DFT results

## β-trisilicon tetranitride, P substitutional on Si (PSi), -1 charge state, P relaxes to an interstitial-like position next to the vacated site
DFT-r2SCAN results
d(P–N) for the nearest N atom among the neighbours of P and of its original site: 1.72 Å
stretching constant k(P–N) for the nearest N among atoms neighboring P or its starting site: 14.4 eV/Å²
d(P–N) for the 2nd–3rd closest N neighboring P or its starting site: 1.77 Å
spring constant for stretching between phosphorus and each of the 2nd through 3rd closest nitrogen atoms adjacent to it or to its initial position: 9.9 eV/Å²
P–N distance (4th nearest N among the neighbors of P and of its original site): 3.20 Å
P–N bond-stretching force constant (4th closest N atom among the neighbours of P and of its original site): -0.8 eV/Å²